Q: What does DFT (PBEsol) give for brookite (titanium dioxide)?
A: The length of lattice vector a is 5.122 angstrom, the unit cell dimension b is 9.171 angstrom, the lattice constant c is 5.442 angstrom, the density is 4.151 g cm⁻³ and the ⟨d_NN⟩ is 1.876 angstrom.
When TiO2 (Pbca) is measured, a = 9.19 Å (oP24, on the paper's own axes) and the density is 4.123 g/cm³ (brookite, from unit cell).

Task: estimate the DFT (PBEsol) result for gamma-copper(I) bromide (ε_[111] = +1%, uniaxial).
Answer: length of lattice vector a 5.587 angstrom, density 5.465 g cm⁻³, ⟨d_NN⟩ 2.416 angstrom, minimum distance from Br to its nearest neighbors 2.416 angstrom and maximum distance from Br to its first-shell neighbors 2.420 angstrom
Measurements on unstrained CuBr (sphalerite, F-43m) find a = 5.691 Å (298 K). Measurements on unstrained CuBr (γ, F-43m) find a density of 5.26 g/cm³ (X-ray density).